Computed values

Al3GaSiO8 (Cm, No. 8) by LDA (remark: doubtful: it includes the strain energy of another functional's geometry) -> heat of formation -3.1 eV per atom